First-principles data

We ran DFT (PBEsol) on rhombohedral Mo2SnN (R3m) and found that its ΔH_f is -0.12 eV per atom.